Pd2Cu3Ga8 [Cmmm]
functional: PET-OMat-S (machine-learned potential)
remark: doubtful: it relaxed to a cell whose proportions differ from the given one's by over 8%
formation energy: -0.23 eV per atom

Ag2GeS3 [Cc, no. 9]
functional: MACE-MPA-0 (machine-learned potential)
formation energy: -0.22 eV per atom
measured: Ag2GeS3 (Cmc21): formation enthalpy = -0.342 eV/atom (298 K, EMF)

Zr5Te4 [I4/m, no. 87]
functional: LDA
remark: doubtful: it includes the strain energy of another functional's geometry
formation energy: -0.89 eV per atom

Ba2IrO4 [I4/mmm, no. 139]
functional: LDA
remark: doubtful: it includes the strain energy of another functional's geometry
formation energy: -2.38 eV per atom